| Formula | Symmetry | System | Method | Remark | Result |
|---|---|---|---|---|---|
| Rb2NaBiSe4 | I-42m | (101) surface, slab: large | the study of adsorption in HSE06+D4 (starting from r2SCAN+rVV10's structures) | - | E_ads(H) from HSE06+D4 0.15 eV |
| MoGa2(010) surface | Cmcm | - | the study of adsorption in HSE06+D4 (starting from r2SCAN's structures) | - | E_ads(H) from HSE06+D4 -0.35 eV; E_ads(S) from HSE06+D4 -1.50 eV; E_ads(H) − E_ads(S) (HSE06+D4) 1.15 eV |
| ThNi5Si3 | Pnma | (100) surface | the study of adsorption in HSE06+D4 (starting from r2SCAN's structures) | - | E_ads(H) from HSE06+D4 -0.83 eV; energy of adsorption of CO from the D4-corrected HSE06 hybrid functional -2.059 eV; difference in adsorption energies (H minus CO) at the HSE06-D4 level 1.23 eV |
| La5Ni2Al3(110) surface | Cmcm | - | the study of adsorption in HSE06+D4 (starting from r2SCAN's structures) | - | E_ads(H) from HSE06+D4 -1.00 eV; energy of adsorption of CO from the D4-corrected HSE06 hybrid functional -3.23 eV; difference in adsorption energies (H minus CO) at the HSE06-D4 level 2.23 eV |
| TaW3B4(111) surface | Pmm2 | - | the study of adsorption in HSE06+D4 (starting from r2SCAN's structures) | on one of two sides that nearly tie | E_ads(H) from HSE06+D4 -0.32 eV |
| Mg2SeS(112) surface | P-4m2 | - | the study of adsorption in HSE06+D4 (starting from r2SCAN+rVV10's structures) | - | E_ads(H) from HSE06+D4 1.89 eV |
| SrPdIn | Pnma | (101) surface | the study of adsorption in HSE06+D4 (starting from r2SCAN's structures) | - | E_ads(H) from HSE06+D4 -0.42 eV; E_ads(S) from HSE06+D4 -2.21 eV; E_ads(H) − E_ads(S) (HSE06+D4) 1.79 eV |
| YHf2B6(11-21) surface | P6/mmm | - | the study of adsorption in HSE06+D4 (starting from r2SCAN's structures) | - | E_ads(H) from HSE06+D4 -1.19 eV |